At the r2SCAN+U level, Co6 F7 O5 (P1) shows a Pugh's ratio B/G of 2.57, a longitudinal acoustic velocity of 6.74 km s⁻¹, a transverse wave speed cT of 3.41 km s⁻¹, an average acoustic velocity of 3.82 km s⁻¹, a Debye temperature θD of 521 K and a minimum lattice thermal conductivity of 1.6 W m⁻¹ K⁻¹.
According to r²SCAN, La5Ir3Al2 (I213) (remark: metallic, and in good metals electrons carry most of the heat) has a Pugh's ratio B/G of 3.31, a longitudinal acoustic velocity of 3.45 km s⁻¹, a transverse wave speed cT of 1.60 km s⁻¹, an average acoustic velocity of 1.81 km s⁻¹, a Debye temperature θD of 183 K and a minimum lattice thermal conductivity of 0.43 W m⁻¹ K⁻¹.
According to r2SCAN+rVV10, Ag3 Ge1 Te4 (I4̄2m) (remark: metallic, and in good metals electrons carry most of the heat) has a Pugh's ratio B/G of 5.07, a longitudinal acoustic velocity of 3.17 km s⁻¹, a transverse wave speed cT of 1.25 km s⁻¹, an average acoustic velocity of 1.42 km s⁻¹, a Debye temperature θD of 135 K and a minimum lattice thermal conductivity of 0.32 W m⁻¹ K⁻¹.
At the r²SCAN level, Co6 Ge4 Sc1 (P6̄m2) (remark: metallic, and in good metals electrons carry most of the heat) shows a Pugh's ratio B/G of 2.06, a longitudinal acoustic velocity of 5.64 km s⁻¹, a transverse wave speed cT of 3.07 km s⁻¹, an average acoustic velocity of 3.42 km s⁻¹, a Debye temperature θD of 434 K and a minimum lattice thermal conductivity of 1.2 W m⁻¹ K⁻¹.